crystal & case & functional & remark & Hirshfeld charge on the Co in the first product [e] \\
\hline
gas-phase abstraction Co(tmeda)Cl$_{2}$ + NH$_{2}$ → Co(CH$_{3}$N(CH$_{2}$)CH$_{2}$CH$_{2}$N(CH$_{3}$)CH$_{3}$)Cl$_{2}$ + NH$_{3}$ & tmeda: tetramethylethylenediamine & ωB97X-D3(BJ) & spin-contaminated & 0.19 \\